Simulation summary

EuCdGeSe4 (space group Ama2, No. 40) by r2SCAN+D3 => spin moment of europium 6.86 μB